DFT results

Ir₂W₂PO₉ (Pm), pair in the middle configuration
functional: optB88-vdW
remark: doubtful: it includes the strain energy of another functional's geometry
defect–defect interaction energy (negative if attractive): -0.724 eV